With RPBE on r²SCAN geometries, we obtain for vacancy-mediated Ca diffusion in Ti2CN (#141) (ordered alloy, substitutional on the Ti site, paired with a Ti vacancy) (remark: the same calculation in r2SCAN missed its lab check) an activation energy of diffusion at a fixed vacancy concentration of 4.07 eV. Calculations on the 48 Ga atoms in amorphous In-Ga-Zn oxide (In:Ga:Zn = 1:4:1) (defect-free, quenched sample 5) with LAK on r²SCAN geometries (remark: such values missed their lab check; a learned potential made the glass) yield a mean abs(C_Q) of Ga-71 over all sites of 15.8 MHz, a site-averaged magnitude of the ⁷¹Ga NMR quadrupolar coupling C_Q (30 sites with 4 O in the first coordination shell) of 16.2 MHz and a site-averaged magnitude of the ⁷¹Ga NMR quadrupolar coupling C_Q (17 sites with 5 O in the first coordination shell) of 15.5 MHz. Calculations on the breaking of the Y-O bond in a cluster model of Y2O3, Y(OH)2(H2O)-OY(OH)2(H2O), on reaction with F⁻ in the aqueous phase (microsolvated by 3 extra waters, 1 mol/L etchant, metal binds the entering ligand first) with r²SCAN-D4/SMD//B3LYP-D4 (remark: this method missed its lab check; in ωB97M-V/SMD it lies below a neighboring minimum, so is no barrier from that side; includes the metal's uptake of water; the metal may hold too few waters; forms with a further bridge, which can be much lower, were left out) yield a ΔG(TS2, Y–O cleavage + H transfer) vs. separated reactants at 25 °C of -55.7 kJ mol⁻¹. Calculations on the Y-C pair (Y_{Zr}–C_{O}) in monoclinic ZrO2 (charge -1, on the O site with 4 Zr at 2.15 to 2.27 Å, atom: C with 1 O at 1.57 Å, 3 Zr at 2.09 to 2.32 Å and 1 Y at 2.44 Å, part of the defect) with r2SCAN yield a C Bader charge q (ground state) of -1.04 e. With HSE06, we obtain for the F-Ba pair (F_{O}–Ba_{Hf}) in m-HfO2 (O site, CN = 3 (Hf), d_avg = 2.08 Å, M = 1 μB (q = -2), 0 μB (q = -3)) (remark: it has rearranged away from the named sites; one charge is never the lowest (negative U); such energies were too low in their lab check) a vertical photoionization energy for electron emission from charge state -3 of 1.06 eV. Calculations on the N-Al pair (N_{O}–Al_{Hf}) in ZrHfO4 (#7) (polar orthorhombic phase, Hf and Zr in alternate (001) planes, charge -1, spin 1/2, on the O site with 2 Hf and 1 Zr at a mean 2.11 Å, about C1 symmetry, nucleus: O with 2 Zr at 2.04 to 2.14 Å and 1 Hf at 2.13 Å, 2.89 Å from the atom with the most spin) with DD-PBE0 on HSE06 geometries (remark: this charge is never the stable one) yield an isotropic hyperfine interaction with the oxygen-17 nucleus of -7.61 MHz, an anisotropic ¹⁷O hyperfine coupling constant b (A∥ = a + 2b) of -3.34 MHz, an e²qQ/h for ¹⁷O of 1.74 MHz and a site spin magnetisation (Voronoi-cell integration) of 0.019 electrons. Calculations on H scission step BHOC(CF3)(CHC(CF3)(O))* → BOC(CF3)(CHC(CF3)(O))* + H* on the (100) facet of Rh with r²SCAN+rVV10//rev-vdW-DF2 (remark: not checked against measurements) yield a reaction energy at infinite separation of the adsorbed species of -0.84 eV. With r²SCAN+rVV10//rev-vdW-DF2, we obtain for the reaction CoCp(CO)2* → Co(CO)2* + (Cp)* on Si-terminated CoSi2(111) precovered with 5.4 CH3 per nm² (1.49 nm² cell) (remark: the same calculation in rev-vdW-DF2 missed its lab check on clean surfaces' barriers; the surface itself rearranges; DFT didn't follow the whole path) an E_TS − E_IS, with the adsorbed reactant as initial state of 0.42 eV and an apparent activation barrier, referenced to the gas-phase reactant of -0.83 eV. With r²SCAN + T-matrix and Boltzmann transport, we obtain for S on Sb's site in zinc-blende GaSb (F-43m) (charge +1, no free-carrier scattering, 1e20 defects/cm³) (remark: this method missed its lab check on dopants that give free carriers; the defect's scattering is probably a little low) a lattice thermal conductivity reduction at room temperature of 29 % and an increase in thermal resistivity at room temperature of 11 m K/kW. Calculations on the intermediate of the aqueous In(NH2)2(NH3)-NHIn(NH2)2(NH3) + HF2⁻ reaction (In–N cleavage, InN cluster model) (3 further explicit waters, etchant at 1 mol/L, a path on which the metal first binds the new group; at this point: with the bond whole and a new group other than water on the metal) with B3LYP-D4/C-PCM yield an internuclear distance of the scissile In–N bond to the leaving group of 2.249 Å. Calculations on an extra La atom in amorphous Na2Si2O5 (charge +1, Fermi level at mid-gap, mean over cells' lowest sites) with r2SCAN (remark: not checked against measurements; a learned potential made the glass) yield an incorporation energy with respect to bulk La of -2.72 eV and an E_sol (ref. free La atom) of -6.65 eV. Calculations on the reaction O-H* + O-TiCl3* → (O)2TiCl2* + HCl (later ligand exchange; following O-H* + TiCl4 → O-TiCl3* + HCl; the grafted Ti is bonded to one O and one OH of the surface) on a-InGaZnO4 slab with a surface OH concentration of 6.9 per nm² (1.16 nm² surface cell) with r²SCAN+rVV10 (remark: one patch of a glass that a learned potential made) yield a position of the slab's highest filled level on the vacuum scale prior to the reaction step of -6.51 eV, a lowest unoccupied energy level of the starting slab with respect to vacuum of -4.71 eV and a μ_z(TS) − μ_z(initial surface) per cell with z pointing out of the surface of -0.04 e Å. Calculations on the reaction In-O + NH3 → In-NH2 + H-O of one molecule with one In-O bond in In2O3 (amorphous) (one typical reaction site, bond length 2.24 Å, first shell of the attacked In: 6 O, of the leaving O: 4 In at 99°, 100° and 103° to the bond) with PBE0-D3(BJ) on r²SCAN+rVV10 geometries (remark: barely checked against measurements; a learned potential made the glass; other bonds change too; probably about 0.2 eV too low, to judge by coupled cluster on molecules; the search is unsure in glasses with a metal; includes the molecule's move from another atom, where it may react more easily; the attacked bond doesn't fully break) yield a transition-state energy above the molecule's lowest state beside the bond of 0.82 eV. With rev-vdW-DF2, we obtain for ZrCl4* + AlH3* → AlH3Cl* + ZrCl3* on the Al-terminated D023 ZrAl3(110) surface (remark: this method puts whole depositions too far uphill) a reaction energy at infinite separation of the adsorbed species of 0.81 eV. Calculations on the reactant complex of the gas-phase ligand exchange Mo(CH2CHCH2)Cp(CO)2 + Al(CH3)3 → Mo(CH3)Cp(CO)2 + Al(CH2CHCH2)(CH3)2 (S = 0) with r²SCAN-D4//ωB97X-D3(BJ) (remark: not checked against measurements) yield a relative enthalpy at 298 K (vs. separated reactants) of -25.6 kJ mol⁻¹. With ωB97M-V//ωB97X-D3(BJ), we obtain for the gas-phase conversion of HfI4 to Hf(OOH)I3 via protonolysis by H2O2 with release of HI (remark: this method missed its lab check on activation energies) an activation enthalpy at 298 K relative to the separated reactants on the singlet surface of -1.5 kJ mol⁻¹. Calculations on the ligand transfer F* + HBr → Br* + HF, which hands Br to a top Al atom (originally bonded to 6 F) on α-AlF3(01-12) at its sixfold-coordinated site (surface unit cell of 1.92 nm²) with r²SCAN+rVV10 yield a ZPVE correction to the activation barrier from the adsorbed state of 0.06 eV, a zero-point energy correction to the transition-state energy, relative to the separated reactants of 0.11 eV, a change in zero-point energy on adsorption, before reaction of 0.05 eV and a ZPE correction to the reaction energy (separated reactants → separated products) of 0.04 eV. With TASK on r²SCAN geometries, we obtain for GaSb (F-43m) with a substitutional silicon concentration of 1.1×10²¹ cm⁻³ (6.25% of the gallium sublattice) (ordered doping with neutral centers, lattice parameters constrained to undoped r2SCAN+rVV10 values, excluding spin-orbit coupling) (remark: the same calculation in HSE06 missed its lab check) a calculated Δ(E_C − E_V) on doping for the host-like band edges of -0.080 eV. With r²SCAN+rVV10, we obtain for the etch step (*Ge)GeH3 → *GeH + GeH2(g) (GeH2 leaving) on H-terminated Ge(111) (one H per surface Ge atom) (1.25 nm² supercell) (remark: the saddle covers only part of the step) a Ge-H distance at the transition state (a bond that the reaction forms) of 1.85 Å, a scissile Ge–H bond length in the transition structure of 1.72 Å, a TS bond distance of the Ge–Ge bond cleaved in the reaction of 2.53 Å and a lower bound on the magnitude of the TS imaginary frequency of 219 1/cm. Calculations on an O atom (bonded to 1 In and 2 Ga; 2.71 Å from the defect) at an O vacancy (charge +2; the missing O was bonded to 1 In, 2 Ga and 1 Zn; nearest metals In at 2.0 Å, Ga at 2.0 Å, Zn at 2.2 Å, Ga at 2.4 Å and Ga at 3.4 Å) in amorphous In-Ga-Zn oxide (In:Ga:Zn = 2:3:1) with HSE06 on r²SCAN geometries (remark: such values missed their lab check; a learned potential made the glass; includes a lasting rearrangement of the glass) yield a ¹⁷O quadrupole coupling constant (C_Q) of 5.08 MHz. With RPBE//rev-vdW-DF2, we obtain for adsorbed CH3CH2OH on Ru(0001) with preadsorbed CH2CHCH2 at 2.9 per nm² (1.02 nm² surface supercell) (remark: the same calculation in rev-vdW-DF2 missed its lab check on clean surfaces; it binds differently on the clean surface) a change in adsorption energy relative to the clean surface (positive = weaker binding) of 0.35 eV. With HISS + one-dimensional multiphonon theory with HSE06 coupling, we obtain for interstitial O in MgO (Fm-3m) (net spin 0 μB at charge 0 and 1 μB at charge -1) (remark: a lower electronic state was found; one charge is never the lowest (negative U); other routes probably dominate; such values missed their lab check badly, and real capture can be far faster) a direct multiphonon electron capture cross-section at room temperature, charge state 0 of 2.6e-23 cm² and a direct non-radiative multiphonon capture cross-section for holes at room temperature, defect initially in charge state -1 of 3e-20 cm². Calculations on the process Br2 + GeH2(GeH3)2 → GeH3Br + GeH2Br(GeH3) in the aqueous phase (1 M undissociated species in pure water, implicit solvent only) with r²SCAN-D4/SMD//B3LYP-D4 (remark: checked against only a few measurements) yield a Δ_rG(25 °C) of -236.3 kJ mol⁻¹. With ωB97M-V/C-PCM//B3LYP-D4, we obtain for the aqueous-phase hydrolysis of the Sc-N linkage by H3O⁺ in the ScCl2(H2O)-NHSc(OH)2(H2O) cluster representing ScN (explicit solvation by 3 extra waters, 1 molar etchant, hydrolytic mechanism) (remark: this method missed its lab check; the change with temperature is unreliable; the metal has fewer neighbors than in many solids, so may react far more easily than its film; the metal may hold too few waters; ωB97M-V's barriers on metals are below measured ones; forms with a further bridge, which can be much lower, were left out) a log10 of the pseudo-first-order Eyring rate constant per bond in s⁻¹ at 80 °C and 1 mol/L etchant of 1.9 and a log10 of the pseudo-first-order Eyring rate constant per bond in s⁻¹ at 160 °C and 1 mol/L etchant of 3.7.